Crystal, Space group, Theory, Remark, Largest local magnetic moment (spin contribution) [μB]
TiCl2, Fm-3m, DFT (PBEsol), -, 1.551
TiF2, Fm-3m, r2SCAN+rVV10, -, 1.765
perovskite KVF3, -, DFT (r2SCAN), not the ground state, 2.694